Calculated properties

compound  case  method  remark  mean tilt of the tails from the surface normal [degrees]
bare Cu(111) surface  ordered monolayer of the amine C18H39N (R-NH2 → RNH2*, R = octadecyl), 5.21 molecules per nm², 2 per cell  rev-vdW-DF2  this kind of calculation missed its lab check; such tilts were far too large  25
bare monoclinic HfO2(001)  ordered monolayer of the thiol C11H24OS (R-SH → RS* + H*, R = 11-hydroxyundecyl, H* on a surface anion), 2.53 molecules per nm², 2 per cell  rev-vdW-DF2  this kind of calculation missed its lab check; such tilts were far too large; includes a rearrangement of the surface  64.5
hydroxylated α-Al2O3(0001), with 15.3 bridging OH per nm²  ordered monolayer of the silanetriol C12H12O3Si (O-H* + R-Si(OH)3 → O-Si(OH)2R* + H2O, R = biphenyl-4-yl), 5.11 molecules per nm², 2 per cell  rev-vdW-DF2  this kind of calculation missed its lab check; such tilts were far too large; the silanes aren't cross-linked  12.5